{"compound": "GaRhF6", "space_group": "R-3, no. 148", "system": "(01-12) surface plane, top layer F, then 2 F, from the bulk band edges", "method": "DFT (r2SCAN)", "electron affinity (EA) [eV]": 6.8}
{"compound": "MgCdTe2", "space_group": "P3m1, no. 156", "system": "tellurium monovacancy (V_Te), Wyckoff position 1a (0, 0, 0.63)", "method": "DD-RSH-CAM", "remark": "further charges may be stable", "(+2/0) charge transition level above the VBM [eV]": 1.41, "(+2/0) charge transition level below the CBM [eV]": 1.38, "(0/−2) charge transition level above the VBM [eV]": 2.46, "(0/−2) charge transition level below the CBM [eV]": 0.33}
{"compound": "GaAlP2", "space_group": "R3m, no. 160", "system": "phosphorus-on-aluminum antisite (P_Al)", "method": "r2SCAN with HSE06 band edges", "unpaired-electron count n_unp at a net charge of +2": 0.00, "unpaired-electron count n_unp at a net charge of +1": 1, "unpaired-electron count n_unp at a net charge of 0": 0.00, "unpaired-electron count n_unp at a net charge of -1": 1}
{"compound": "α-quartz SiO2", "space_group": "P3_221, no. 154", "system": "vacancy–hydrogen defect pair (V_Si–H_i)", "method": "hybrid DFT (HSE06)", "complex binding energy (EF at the VBM, positive means attraction) [eV]": 1.84, "complex binding energy (neutral defects, positive means attraction) [eV]": 5.06}
{"compound": "C2H8NNaO6P2", "space_group": "P-1, no. 2", "system": "hydrogen monovacancy (V_H), 2i site, fractional coordinates 0.25, 0.92, 0.98, in equilibrium with the competing phases the host would decompose into", "method": "r2SCAN+rVV10 with HSE06 band edges", "formation energy at the VBM for charge state +1 [eV]": 0.00, "formation energy at the VBM for charge state 0 [eV]": 2.95, "formation energy at the VBM for charge state -1 [eV]": 4.18}
{"compound": "HoAl3(BO3)4", "space_group": "R32", "system": "Si on Al's site, in the growth that favours it most", "method": "r2SCAN with HSE06 band edges", "formation energy at the VBM for charge state +1 [eV]": -2.98, "formation energy at the VBM for charge state 0 [eV]": 3.33, "formation energy at the VBM for charge state -1 [eV]": 9.94}
{"compound": "Zn4TeSe3", "space_group": "P-43m, no. 215", "system": "(100) surface plane, top layer half a layer of Zn, then TeSe, from the bulk band edges", "method": "hybrid DFT (HSE06)", "VBM depth below vacuum [eV]": 5.7}
{"compound": "WTeO6", "space_group": "R-3, no. 148", "system": "(01-12) surface plane, top layer half a layer of O, then 2 O and WTe", "method": "DFT (r2SCAN)", "energy of occupied surface states above the valence band maximum [eV]": 0.14, "unoccupied surface-state position below the conduction band edge [eV]": 0.56, "direction-averaged surface stress (tensile positive) [N/m]": 1.0}
{"compound": "rutile SnO2", "system": "interstitial beryllium diffusion, q = +2", "method": "DFT (r2SCAN)", "migration barrier along [0 0 1] [eV]": 0.77, "activation barrier for 3D migration (upper bound) [eV]": 2.39}
{"compound": "baddeleyite-type NbON", "space_group": "P21/c", "system": "C on N's site", "method": "r2SCAN with HSE06 band edges", "remark": "further charges may be stable", "FWHM at room temperature of the luminescence from electron capture by a centre of charge 0 [eV]": 0.40}
{"compound": "InGa2Sb3", "space_group": "Cc", "system": "Ga vacancy, site 4a at 0.5 0.25 1.0, in the growth that favours it most", "method": "r2SCAN+rVV10 with HSE06 band edges", "remark": "further charges may be stable", "formation energy at the VBM for charge state 0 [eV]": 2.31, "formation energy at the VBM for charge state -3 [eV]": 2.83}
{"compound": "Cd2BeO3", "space_group": "Cmc2_1, no. 36", "system": "beryllium-site aluminum (Al_Be), in the growth environment that most promotes this defect", "method": "r2SCAN with HSE06 band edges", "remark": "further charges may be stable; Its formation energy is below zero at every Fermi level, so either the crystal takes up this defect in bulk, or a competing phase that would limit it isn't listed", "formation energy at the VBM for charge state +1 [eV]": -2.53, "formation energy at the VBM for charge state 0 [eV]": -0.41}